compound; symmetry; system; theory; result
orthorhombic ZrNbCN; Pmmm; superlattice with 3/3 periodicity; WC; computed band gap 0.00 eV
orthorhombic TaNbCS; Imm2; -; PBE; volume 13.5 Å³ per atom
tin disulfide (SnS2); -; ultrathin sheet; HSEsol; computed band gap 2.35 eV
rhombohedral HgZnSe2; R3m; -; PBEsol+D3; formation energy -0.35 eV per atom